First-principles data

Compound; Space group; System; Functional; Remark; Result
MnAu2Zn; Fm-3m, no. 225; (110) surface, 6.6 Å film; optPBE-vdW; -; magnetization M 1.07 μB/atom
Li2SnI4; P-1, no. 2; -; DFT-HSE06; -; "computed largest eigenvalue gap in the neighborhood of the Fermi level 2.517 eV; computed highest occupied to lowest unoccupied eigenvalue gap 2.517 eV"
Zn8BS9; Cm; middle pair; DFT-HSE06; doubtful: it includes the strain energy of another functional's geometry; energy of the pair relative to the two isolated defects -0.301 eV
Zr10NiSnSb4; C2, no. 5; -; DFT-r2SCAN; -; density of states N(E) averaged over approximately EF ± 0.4 eV 0.799 states/eV per atom
FrMnBr3; P6_3/mmc, no. 194; Br-site Te (Te_Br), 1 in 18; DFT-r2SCAN; not the ground state; "net magnetic moment of the simulation cell (spin only) 29 Bohr magnetons; largest atomic spin magnetic moment 4.597 Bohr magnetons"
HfAgCuIn; F-43m; -; PET-OMAD-S (machine-learned potential); -; V/N 17.3 Å³/atom
In5N4P; R3m, no. 160; -; DFT-r2SCAN; -; formation energy per atom -0.03 eV per atom
CdSb2; P-3m1, no. 164; Sb-site Pb (Pb_Sb), 1 in 18; DFT-PBEsol; -; density of states N(E) averaged over approximately EF ± 0.4 eV 0.442 states/eV per atom
MgIr4; I4/m; (110) surface, 17.2 Å film; r2SCAN+rVV10; -; specific surface energy 3.60 J/m2
Mg3Cd2ZnTe6; P-4m2, no. 115; neutral antisite Zn on the Mg sublattice (Zn_Mg) (site 2 of 2), 48-atom cell, from the pure elements; SCAN+rVV10; doubtful: it includes the strain energy of another functional's geometry; defect formation enthalpy ΔHf 1.14 eV
BaAg2Te2; Pnma, no. 62; Te-site Bi (Bi_Te) (site 2 of 2), 1 in 16; DFT-HSE06; -; "computed largest eigenvalue gap in the neighborhood of the Fermi level 1.077 eV; computed highest occupied to lowest unoccupied eigenvalue gap 0.000 eV"
MnCoNi6; C2/m, no. 12; -; DFT-PBEsol; -; "density of states N(E) averaged over approximately EF ± 0.4 eV 1.341 states/eV per atom; degree of spin polarisation around EF -36.44 %; largest atomic spin magnetic moment 3.057 Bohr magnetons"
Sr4RuFe3O12; P4/mmm, no. 123; neutral O self-interstitial (O_i), 40-atom cell; optPBE-vdW; doubtful; largest atomic spin magnetic moment 3.203 Bohr magnetons
diplatinum silicide; P31m, no. 157; Pt-site Al (Al_Pt) (11-fold site), 1 in 18; DFT-HSE06; -; density of states N(E) averaged over approximately EF ± 0.4 eV 0.147 states/eV per atom
TaNbCN; P3m1; (11-20) surface, 4.5 Å film; DFT-r2SCAN; -; density of states N(E) averaged over approximately EF ± 0.2 eV 0.639 states/eV per atom
YScAuAg; F-43m; -; r2SCAN+D3(BJ)-ATM; -; density of states N(E) averaged over approximately EF ± 0.4 eV 0.737 states/eV per atom
ordered CuIn0.75Al0.25Se2; P1, no. 1; In-site Pb (Pb_In) (site 1 of 3), 1 in 6; DFT (LDA); doubtful: it includes the strain energy of another functional's geometry; ΔE_sub 1.12 eV
LiZrPtGa; F-43m, no. 216; -; r2SCAN+rVV10; -; average electron effective mass 1.76 m0
SnHgSe2; R3m, no. 160; 2D sheet, 1 layer; SevenNet-l3i5+D3(BJ) (machine-learned potential); -; cleavage energy Ecl 0.37 J/m2
SnPb5SeS5; Pm, no. 6; -; PET-OMat-S (machine-learned potential); -; formation energy per atom -0.53 eV per atom
KNa2YBr3Cl3; P1, no. 1; -; vdW-DF-C09; doubtful; average electron effective mass 4.12 m0
Rh3Sn4; R-3m; (11-20) surface, 10.2 Å film; DFT-r2SCAN; -; work function Φ 4.46 eV
MnPtCu2; I4/mmm, no. 139; (100) surface, 3.7 Å film; DFT-HSE06; -; largest atomic spin magnetic moment 4.518 Bohr magnetons
TiPt2S5Se; P3m1; P substituting for Se, 1 in 4; rVV10; -; density of states N(E) averaged over approximately EF ± 0.4 eV 0.162 states/eV per atom
UCuSb2; P4/nmm; -; BEEF-vdW; -; magnetization M 0.61 μB/atom
In2GaSb3; P3m1, no. 156; Sb-site Sn (Sn_Sb) (site 4 of 6), 1 in 18; DFT-r2SCAN; -; "a 4.512 angstrom; lattice constant c 22.53 angstrom; average nearest-neighbor distance at the 4-coordinate dopant site 2.744 angstrom; relative change in mean atomic volume -0.059 %"
Ag7Cu2; P-3m1, no. 164; -; DFT-r2SCAN; -; formation energy per atom 0.06 eV per atom
TiSn3S6Se2; P3m1, no. 156; neutral S monovacancy (V_S) (site 4 of 6), 36-atom cell; rVV10; doubtful: the moment doesn't fit the electron count, so bands are partly filled on this k-mesh; "net magnetic moment of the simulation cell (spin only) 1.801 Bohr magnetons; largest atomic spin magnetic moment 0.477 Bohr magnetons"
Li12Nb4PO13; P1, no. 1; -; BEEF-vdW; doubtful; largest atomic spin magnetic moment 0.000 Bohr magnetons
Sr2Cu4GeP3; P-4m2, no. 115; neutral Cu monovacancy (V_Cu) (site 2 of 3), 40-atom cell, from the pure elements; DFT-PBEsol; -; defect formation enthalpy ΔHf 0.92 eV
Zr2Ta2MoC5; Imm2, no. 44; (010) surface, 4.5 Å film; vdW-DF3-opt1; -; work function Φ 3.40 eV
Zr4PN2; Cmcm, no. 63; N-site C (C_N), 1 in 8; r2SCAN+D3(BJ); -; density of states N(E) averaged over approximately EF ± 0.4 eV 0.424 states/eV per atom